Task: estimate the r2SCAN+rVV10//rev-vdW-DF2 result for NiCp(NO) adsorbed on Ni/Si-terminated NiSi(111) precovered with 5.2 CH3 per nm² (surface cell area 1.16 nm²) (remark: the same calculation in rev-vdW-DF2 missed its lab check on clean surfaces; the layer rearranges into a higher form than its reference, and a lower one may exist; an adsorbed state may be short-lived).
Answer: adsorbate binding energy (negative = attractive) -1.18 eV and change in adsorption energy relative to the clean surface (positive = weaker binding) 2.09 eV

Task: estimate the r2SCAN+rVV10//rev-vdW-DF2 result for adsorbed SiH2Cl2 on CoSi(100) (mixed Co/Si termination, 13.7 Si/nm² preadsorbed) (surface cell area 1.17 nm²) (remark: the same calculation in rev-vdW-DF2 missed its lab check on clean surfaces; the slab's lower magnetic state isn't used).
Answer: adsorbate binding energy (negative = attractive) -0.41 eV